Within OFR2, AuAlTi₂O₆ (space group P4/mmm, No. 123) (at 3 GPa) (remark: doubtful: the average over energy may be far from the value at the Fermi level itself, and can even change the other way) is found to have a D(E) averaged from about 0.2 eV below to about 0.2 eV above E_F of 0.216 states/eV per atom.